hexagonal MoAs (No. 194)
functional: DFT-PBEsol
energy of formation: -0.3 eV per atom

cubic CoTi (No. 221)
functional: rSCAN
remark: doubtful
spin polarisation near the Fermi level: 66.78 %
largest spin moment on one atom: 1.269 μB

hexagonal Fe6SiO8 (No. 186)
functional: DFT-r2SCAN
largest spin moment on one atom: 3.580 μB

Fe6CoPt (P4/mmm)
functional: DFT-r2SCAN
remark: doubtful: it includes the strain energy of another functional's geometry
energy of formation: -0.2 eV per atom

monoclinic Ta5NbV2C8 (No. 10)
functional: PET-MAD-S 1.6 (machine-learned potential)
lowest optical phonon at the zone centre (negative if imaginary): 66.11 cm⁻¹

SnSSe, sheet
functional: DFT-PBE
electron affinity: 5.1 eV

monoclinic TaNSe (No. 14)
functional: MACE-MPA-0 (machine-learned potential)
energy of formation: -0.7 eV per atom

trigonal InSc3Al2N6 (No. 156)
functional: PET-OMAD-S (machine-learned potential)
volume: 13 Å³ per atom

Hf2ZrS2Se4, 2D sheet, under an in-plane biaxial strain of -2%
functional: DFT-PBEsol
theoretical smallest direct gap: 0.345 eV

tetragonal SrZrO3 (No. 99)
functional: DFT-PBE
energy relative to the Pm-3m structure: -3.59 meV/atom

trigonal ordered Ga0.5Al0.5N (No. 156)
functional: DFT-PBEsol
mean electron mass: 0.24 electron masses

tetragonal LaAlO3 (No. 140)
functional: DFT-PBEsol
theoretical band gap: 3.5 eV
expt.: LaAlO3 (perovskite): band gap = 5.6 eV (d-state bandgap)

In3AlGa2P6 (P31m)
functional: DFT-PBEsol
remark: doubtful
energy of formation: -0.3 eV per atom

delafossite LuAgO2
functional: DFT-PBEsol
remark: doubtful
hole mass (harmonic mean over directions): 0.698 m_e

tausonite (SrTiO3), +2% biaxial strain in (111), no Poisson relaxation
functional: DFT-HSE06
theoretical band gap: 3.0 eV
expt.: unstrained SrTiO3 (cubic perovskite, Pm-3m): band gap = 3.2 eV

Cd2SnS2Te (Imm2)
functional: PET-OMat-S (machine-learned potential)
remark: without LO-TO splitting
top optical phonon: 182 cm⁻¹

In3AlO6 (R3)
functional: DFT-PBEsol
theoretical band gap: 1.7 eV

tetragonal Cd2ZnTe3 (No. 119)
functional: SevenNet-l3i5 (machine-learned potential)
elastic constant C44: 20.03 GPa
Poisson's ratio (Hill average): 0.334
longitudinal speed of sound in a polycrystal: 3.211 km/s
transverse speed of sound in a polycrystal: 1.604 km/s
elastic Debye temperature: 165.3 K

cubic Rb2S
functional: DFT-PBE
theoretical smallest direct gap: 2.303 eV

rhombohedral Ga2Se2Te (No. 160)
functional: DFT (LDA)
density of states within about 0.2 eV of the Fermi level: 0.290 states/eV per atom

HgTe (F-43m)
functional: DFT-PBEsol
bulk modulus: 42 GPa
expt.: bulk modulus = 44 GPa (cubic ZnS type, mean cation polyhedral modulus, equals crystal's by symmetry)

hexagonal ordered InSe0.5S0.5 (No. 187)
functional: DFT (LDA)
hole mass (harmonic mean over directions): 0.119 m_e

trigonal ordered Ge0.625Si0.375 (No. 156), under uniaxial strain of -2.4% in the [11-20] direction
functional: DFT-PBEsol
volume: 21 Å³ per atom

tetragonal Gd2AuSn4 (No. 115), under uniaxial strain of -1.2% in the [100] direction
functional: SevenNet-l3i5 (machine-learned potential)
volume: 27 Å³ per atom